## RbNaNpF6 (space group P-31c)
r2SCAN shifted to the HSE06 gap results
refractive index perpendicular to the c axis at 589 nm: 1.41
c-axis refractive index at 589 nm: 1.40

## NaCuZnF6 (space group P-31c)
r2SCAN shifted to the HSE06 gap results
refractive index perpendicular to the c axis at 589 nm: 1.62
c-axis refractive index at 589 nm: 1.54

## CsTlZrF6 (space group P312)
r2SCAN shifted to the HSE06 gap results
refractive index perpendicular to the c axis at 589 nm: 1.54
c-axis refractive index at 589 nm: 1.51

## Ba3GaS4Cl (space group Pnma)
r2SCAN+rVV10 shifted to the HSE06 gap results
index of refraction along a at a wavelength of 589 nm: 2.20
real part of the refractive index for E ∥ b at 589 nm: 2.24
c-axis refractive index at 589 nm: 2.18

## NaPbIn2Br6 (space group R3)
r2SCAN+rVV10 shifted to the HSE06 gap results
refractive index perpendicular to the c axis at 589 nm: 2.06
c-axis refractive index at 589 nm: 1.94

## Na2Np2VS6 (space group C2/m)
r2SCAN shifted to the HSE06 gap results
refractive index along c* at a wavelength of 589 nm: 2.21
index of refraction along a at a wavelength of 589 nm: 3.37
real part of the refractive index for E ∥ b at 589 nm: 3.45

## BaO2 (space group Pnma)
r2SCAN shifted to the HSE06 gap results
index of refraction along a at a wavelength of 589 nm: 1.89
real part of the refractive index for E ∥ b at 589 nm: 1.81
c-axis refractive index at 589 nm: 1.91
measured: BaO2 (I4/mmm): refractive index = 1.85 (at 589 nm, greatest principal value)

## CoPuO4(OH)2 (space group P-1)
r2SCAN+U shifted to the HSE06 gap results
index of refraction at 56° to the a-axis for a wavelength of 589 nm: 2.23
refractive index (589 nm, 10° from c): 2.66
refractive index n at 32° from [010] (λ = 589 nm): 2.69

## TlScSnF6 (space group P3)
r2SCAN shifted to the HSE06 gap results
refractive index perpendicular to the c axis at 589 nm: 1.75
c-axis refractive index at 589 nm: 1.69

## KBiNiBr6 (space group P312)
r2SCAN+U+rVV10 shifted to the HSE06 gap results
refractive index perpendicular to the c axis at 589 nm: 2.11
c-axis refractive index at 589 nm: 2.02

## TlAcO3 (space group P21/m)
r2SCAN shifted to the HSE06 gap results
index of refraction at 3° to the a-axis for a wavelength of 589 nm: 2.08
real part of the refractive index for E ∥ b at 589 nm: 2.08
principal refractive index at 589 nm (axis nearly normal to the ab plane): 2.20

## GdNb2O6 (space group P-1)
r2SCAN shifted to the HSE06 gap results
refractive index (589 nm, 19° from c): 1.02
index of refraction at 46° to the a-axis for a wavelength of 589 nm: 1.88
refractive index n at 44° from [010] (λ = 589 nm): 2.00

## C6H4CrErNO6 (space group P2_12_12_1)
r2SCAN+rVV10 shifted to the HSE06 gap results
index of refraction along a at a wavelength of 589 nm: 1.99
real part of the refractive index for E ∥ b at 589 nm: 1.91
c-axis refractive index at 589 nm: 2.05

## Tl3Ac3US8 (space group R-3m)
r2SCAN+rVV10 shifted to the HSE06 gap results
refractive index perpendicular to the c axis at 589 nm: 2.32
c-axis refractive index at 589 nm: 2.25

## Li2CaSnBr6 (space group R3)
r2SCAN+rVV10 shifted to the HSE06 gap results
refractive index perpendicular to the c axis at 589 nm: 2.09
c-axis refractive index at 589 nm: 2.05

## AlTe (space group R3m)
r2SCAN+rVV10 shifted to the HSE06 gap results
refractive index perpendicular to the c axis at 589 nm: 3.11
c-axis refractive index at 589 nm: 2.92